Computed values

Crystal; Symmetry; System; Theory; Remark; Result
SrLaGa3O7; Cmm2; self-trapped hole; r²SCAN; -; "trapping energy 0.90 eV; level above valence band 2.23 eV; distortion energy 1.33 eV"
lanthanum vanadate; P2₁/c, monoclinic; self-trapped hole polaron; r²SCAN; -; "trapping energy 0.49 eV; level above valence band 1.65 eV; distortion energy 1.16 eV"
sodium thioarsenite; P2₁3, cubic; self-trapped hole polaron; r²SCAN; -; "trapping energy 0.67 eV; level above valence band 1.53 eV; distortion energy 0.86 eV; hopping barrier 0.27 eV"
AgC₃N₂H₆S; P-1, triclinic; excess electron self-trapped as a small polaron; r²SCAN+rVV10; -; "trapping energy 0.68 eV; level below conduction band 2.42 eV; distortion energy 1.74 eV"
Ti₂Pt₂SnSi; Pm, monoclinic; self-trapped hole polaron; r²SCAN; no self-trapped carrier was found; trapping energy 0.00 eV
Al11O15N; P1; self-trapped hole; r²SCAN; -; "trapping energy 1.19 eV; level above valence band 2.61 eV; distortion energy 1.42 eV; hopping barrier 0.42 eV"
K₃ErSi₃O₈(OH)₂; Pnma, orthorhombic; excess electron self-trapped as a small polaron; r²SCAN; no self-trapped carrier was found; trapping energy 0.00 eV
Ga2AlN3; Imm2; self-trapped hole; r²SCAN; no self-trapped carrier was found; trapping energy 0.00 eV
SrMgSbF; P4/nmm, tetragonal; excess electron self-trapped as a small polaron; r²SCAN; no self-trapped carrier was found; trapping energy 0.00 eV
ordered In₀.₅Ga₁.₅O₃; P-1, triclinic; self-trapped hole polaron; r²SCAN; -; "trapping energy 0.55 eV; level above valence band 1.56 eV; distortion energy 1.01 eV; hopping barrier 0.28 eV"
scandium(III) selenide; Fddd, orthorhombic; self-trapped hole polaron; r²SCAN; no self-trapped carrier was found; trapping energy 0.00 eV
orthorhombic silicon diphosphide; Pbam, orthorhombic; excess electron self-trapped as a small polaron; r²SCAN+rVV10; no self-trapped carrier was found; trapping energy 0.00 eV
LaInS₃; Pnma, orthorhombic; self-trapped hole polaron; r²SCAN; -; "trapping energy 0.14 eV; level above valence band 0.61 eV; distortion energy 0.47 eV"
AlSiSe3; P-31m; self-trapped hole; r²SCAN+rVV10; no self-trapped carrier was found; trapping energy 0.00 eV
Ca₅P₈; C2/m, monoclinic; excess electron self-trapped as a small polaron; r²SCAN; no self-trapped carrier was found; trapping energy 0.00 eV
lithium cyanamide; I4/mmm, tetragonal; excess electron self-trapped as a small polaron; r²SCAN; no self-trapped carrier was found; trapping energy 0.00 eV
Mg₂Ti₃O₈; P6₃mc, hexagonal; excess electron self-trapped as a small polaron; r²SCAN; -; "trapping energy 0.52 eV; level below conduction band 1.37 eV; distortion energy 0.85 eV"
cubic tin dioxide; Pa-3, cubic; self-trapped hole polaron; r²SCAN; -; "trapping energy 0.64 eV; level above valence band 1.77 eV; distortion energy 1.13 eV"
ZnSc₂O₄ spinel; -; excess electron self-trapped as a small polaron; r²SCAN; no self-trapped carrier was found; trapping energy 0.00 eV
Ag₂BeSnS₄; I-4, tetragonal; excess electron self-trapped as a small polaron; r²SCAN; no self-trapped carrier was found; trapping energy 0.00 eV
aluminum vanadate; I-4, tetragonal; self-trapped hole polaron; r²SCAN; -; "trapping energy 0.49 eV; level above valence band 0.96 eV; distortion energy 0.47 eV"
calcite-type ScBO3; R-3c; self-trapped electron; r²SCAN; -; "trapping energy 0.46 eV; level below conduction band 1.49 eV; distortion energy 1.03 eV; hopping barrier 0.23 eV"
YP5O14; C2/c; self-trapped hole; r²SCAN; -; "trapping energy 1.08 eV; level above valence band 2.59 eV; distortion energy 1.51 eV"
ordered In₀.₅Al₀.₅Sb; P-4m2, tetragonal; self-trapped hole polaron; r²SCAN+rVV10; no self-trapped carrier was found; trapping energy 0.00 eV
Sr₃Ga₃SbSi₂O₁₄; P321, trigonal; self-trapped hole polaron; r²SCAN; -; "trapping energy 1.07 eV; level above valence band 2.54 eV; distortion energy 1.47 eV; hopping barrier 0.48 eV"
Ga₂TeS₂; Cc, monoclinic; self-trapped hole polaron; r²SCAN+rVV10; no self-trapped carrier was found; trapping energy 0.00 eV
InTe; R-3m; self-trapped electron; r²SCAN+rVV10; no self-trapped carrier was found; trapping energy 0.00 eV
TeSeO₄; Cc, monoclinic; self-trapped hole polaron; r²SCAN; -; "trapping energy 0.54 eV; level above valence band 1.41 eV; distortion energy 0.87 eV"
AgCuHgSiSe₄; I-4, tetragonal; self-trapped hole polaron; r²SCAN; no self-trapped carrier was found; trapping energy 0.00 eV
half-Heusler ScNiSb; F-43m, cubic; excess electron self-trapped as a small polaron; r²SCAN; no self-trapped carrier was found; trapping energy 0.00 eV
dibarium trisilicate; P2₁/c, monoclinic; excess electron self-trapped as a small polaron; r²SCAN; no self-trapped carrier was found; trapping energy 0.00 eV
platinum triiodide; C2/c, monoclinic; excess electron self-trapped as a small polaron; r²SCAN+rVV10; no self-trapped carrier was found; trapping energy 0.00 eV